First-principles data

Within ωB97X-D3(BJ), gaseous SiCl3I⁻ (doublet, anion of: trichloroiodosilane) is found to have a shortest center-to-ligand Si-Cl distance of 2.105 angstrom, a maximum centre-to-ligand Si–Cl distance of 2.183 angstrom, a silicon–iodine distance of 2.742 angstrom, a minimum Cl-Si-Cl angle of 99 degrees, a maximum Cl-Si-Cl angle of 103 degrees and a narrowest Cl–Si–I angle of 99 degrees.
H loss from cyclo[CH(O)CHCH₂CH₂CHCH]* to the surface, giving cyclo[CH(O)CHCH₂CHCHCH]* + H*, on Rh(211) was studied in rev-vdW-DF2, where its carbon-hydrogen distance in the activated complex (bond being broken) equals 1.38 angstrom, its ν_imag of the transition state (magnitude, slab frozen) equals 500 cm⁻¹, its q_ads(TS), net Bader charge equals -0.65 e and its change in forward activation energy on including zero-point energy equals -0.12 eV.